Simulation summary

The band of the N-H stretch of NH bonded to Hf and N (one mode per cell) at the reacting site after the step O-HfCl3* + Me2NNH2 → O-HfCl2(NHNMe2)* + HCl (earlier: HfCl4 binds at O-H and loses Cl as HCl) on hydroxylated α-cristobalite SiO2(101) (single silanols, 4.9 OH/nm²) (1.6 nm² supercell) was studied in rev-vdW-DF2 (remark: such values missed their lab check in r2SCAN+rVV10; the product may have lower forms), where its harmonic vibrational wavenumber ν̃ equals 3377 cm⁻¹.